Computed values

Crystal, Space group, Case, Method, Result, experiment
Co4InBi, P-6m2, -, DFT (PBEsol), atomic volume 14.0 A^3/atom, -
Hg5S4Te, I-4m2, -, Stillinger-Weber (force field), GH 20.14 GPa; Young's modulus E in the Hill approximation 54.47 GPa; second-order elastic constant C11 86.79 GPa; second-order elastic constant C12 43.37 GPa; second-order elastic constant C13 52.56 GPa; second-order elastic constant C33 83.12 GPa, -
Ti5Ge3, #193, (0001)-plane biaxial strain: +2%, DFT-LDA, calculated band-gap energy 0.00 eV, "unstrained Ti5Ge3 (P63/mcm): band gap 0 eV (metallic, no gap)"
ordered Mg0.5Hg0.5Se, #186, -, DFT (PBE), E_form -0.71 eV per atom, -
TaCrMo2P4, #25, -, PET-OMat-S (machine-learned potential), atomic volume 14.3 A^3/atom, -
ordered TiGe0.25Si1.75, #5, +3% axial strain in the [001] direction, rev-vdW-DF2, electronic density of states near the Fermi level (within about 0.4 eV) 0.383 states/eV per atom, -
Na6SiWO8, #3, -, PET-OMAD-S (machine-learned potential), atomic volume 11.8 A^3/atom, -
AgCu2Al, #160, -, optB88-vdW, electronic density of states near the Fermi level (within about 0.2 eV) 0.275 states/eV per atom, -
HfMo2N3, #8, -, PET-MAD-S 1.6 (machine-learned potential), atomic volume 10.7 A^3/atom, -
α-quartz silicon(IV) oxide, #154, -, DFT (PBEsol), calculated band-gap energy 5.74 eV, "band gap 9.0 eV (quartz, approximate)"
barium metagermanate, #19, -, hybrid DFT (HSE06), calculated band-gap energy 5.47 eV, -
Al4Te2SeS, P3m1, on the lattice of Ga4Te2SeS, PBE+D3(BJ), mean nearest-neighbour distance 2.522 Å; mean distance between the aluminum site and the 4 closest atoms 2.545 Å, -